GaF3 + SiH2I2 → GaF2I + SiH2FI (gas-phase ligand exchange) was studied in transition-state theory with Eckart tunneling on PW6B95-D3(BJ)//ωB97X-D3(BJ) (remark: not checked against measurements; overstated, as the saddle lies below the reactants), where its log10 of the high-pressure-limit rate constant (cm³ molecule⁻¹ s⁻¹) at 100 °C equals -9.7, its log10 of the high-pressure-limit rate constant (cm³ molecule⁻¹ s⁻¹) at 200 °C equals -9.9, its log10 of the high-pressure-limit rate constant (cm³ molecule⁻¹ s⁻¹) at 300 °C equals -10.5 and its log10 of the high-pressure-limit rate constant (cm³ molecule⁻¹ s⁻¹) at 400 °C equals -11.1.

Within transition-state theory with Eckart tunneling on CCSD(T)//ωB97X-D3(BJ), the formation of IrH(CH2CHCH2)(SiH3)(CO)2 from Ir(CH2CHCH2)(CO)2 and SiH4 by gas-phase oxidative addition (remark: the same calculation in ωB97M-V missed its lab check on rates; overstated, as the saddle lies below the reactants; may be far slower at low pressure; its basis overbinds saddles with such heavy atoms, so the barrier is probably too low) is found to have a log10 of the high-pressure-limit rate constant (cm³ molecule⁻¹ s⁻¹) at 100 °C of -13.3, a log10 of the high-pressure-limit rate constant (cm³ molecule⁻¹ s⁻¹) at 200 °C of -13.1, a log10 of the high-pressure-limit rate constant (cm³ molecule⁻¹ s⁻¹) at 300 °C of -13.0 and a log10 of the high-pressure-limit rate constant (cm³ molecule⁻¹ s⁻¹) at 400 °C of -12.9.